Computed values

r²SCAN predicts that Sr2CuO3 (distrontium cuprate) (Immm) has a N(E) within ~0.4 eV of E_F of 0.127 states/eV per atom.